First-principles data

gas-phase dissociative electron attachment e⁻ + La(iPr-fmd)2 → La(iPr-fmd) + iPr-fmd⁻, iPr-fmd: N,N'-diisopropylformamidinato by r²SCAN-D4//ωB97X-D3(BJ) (remark: not checked against measurements; a ground state's spin is unsure) → thermochemical threshold at 0 K 2.96 eV
gas-phase dissociative electron attachment e⁻ + GeMe2(vinyl) → GeMe(vinyl) + CH3⁻ by PBE0-D3(BJ)//ωB97X-D3(BJ) (remark: not checked against measurements) → thermochemical threshold at 0 K 2.14 eV
gas-phase dissociative ionization e⁻ + CuCl(SMe2) → CuCl⁺ + Me2S + 2 e⁻ by CCSD(T)//ωB97X-D3(BJ) (remark: not checked against measurements) → thermochemical threshold at 0 K 12.06 eV
gas-phase dissociative ionization e⁻ + BHMeCl → BHCl⁺ + CH3 + 2 e⁻ by r²SCAN-D4//ωB97X-D3(BJ) (remark: not checked against measurements) → thermochemical threshold at 0 K 11.95 eV
gas-phase dissociative ionization e⁻ + SiH3(NEtMe) → SiH3 + NEtMe⁺ (rearranged) + 2 e⁻ by B2GP-PLYP-D3(BJ)//ωB97X-D3(BJ) (remark: not checked against measurements) → thermochemical threshold at 0 K 8.93 eV
gas-phase ion-pair formation e⁻ + FeMe2 → FeMe⁺ + CH3⁻ + e⁻ by r²SCAN-D4//ωB97X-D3(BJ) (remark: not checked against measurements) → thermochemical threshold at 0 K 9.57 eV
the gas-phase dissociative electron attachment e⁻ + TaO2(OH) → TaO(OH)⁻ + O by B2GP-PLYP-D3(BJ)//ωB97X-D3(BJ) (remark: not checked against measurements) → thermochemical threshold at 0 K 5.61 eV
electron-induced heterolytic dissociation SiCl₃(NH₃) → SiCl₃⁻ + NH₃⁺ in the gas phase by r²SCAN-D4//ωB97X-D3(BJ) (remark: not checked against measurements) → thermochemical threshold at 0 K 7.59 eV
gas-phase electron-impact dissociative ionization e + HfCl₄(C₂H₄) → HfCl₃(C₂H₄)⁺ + Cl + 2e by PBE0-D3(BJ)//ωB97X-D3(BJ) (remark: not checked against measurements) → thermochemical threshold at 0 K 11.20 eV
gas-phase ion-pair process e⁻ + Sn(NH₂)₄ → Sn(NH₂)₃⁺ + NH₂⁻ + e⁻ by ωB97M-V//ωB97X-D3(BJ) (remark: not checked against measurements; a structure keeps a stray imaginary mode) → thermochemical threshold at 0 K 9.03 eV
gas-phase ion-pair dissociation e⁻ + WO₂F₂ → WOF₂⁺ + O⁻ + e⁻ by ωB97M-V//ωB97X-D3(BJ) (remark: not checked against measurements) → thermochemical threshold at 0 K 14.70 eV
gas-phase ion-pair dissociation e⁻ + BCl₂(NCO) → BCl(NCO)⁺ + Cl⁻ + e⁻ by B2GP-PLYP-D3(BJ)//ωB97X-D3(BJ) (remark: not checked against measurements) → thermochemical threshold at 0 K 8.39 eV
gas-phase ion-pair formation e⁻ + Cr(acac)2 → Cr(acac)⁺ + acac⁻ + e⁻, acac: acetylacetonato by B2GP-PLYP-D3(BJ)//ωB97X-D3(BJ) (remark: not checked against measurements) → thermochemical threshold at 0 K 8.30 eV
gas-phase ion-pair dissociation e⁻ + CoHF₂ → CoHF⁺ + F⁻ + e⁻ by r²SCAN-D4//ωB97X-D3(BJ) (remark: not checked against measurements) → thermochemical threshold at 0 K 11.07 eV
Cl⁺ fragment ion production via e⁻ + POCl₃ → POCl₂ + Cl⁺ + 2e⁻ in the gas phase by B2GP-PLYP-D3(BJ)//ωB97X-D3(BJ) (remark: not checked against measurements) → thermochemical threshold at 0 K 16.48 eV
gas-phase ion-pair formation e⁻ + Ni(EtCp)(OH) → Ni(EtCp)⁺ + OH⁻ + e⁻ by B2GP-PLYP-D3(BJ)//ωB97X-D3(BJ) (remark: not checked against measurements; a ground state's spin is unsure) → thermochemical threshold at 0 K 9.01 eV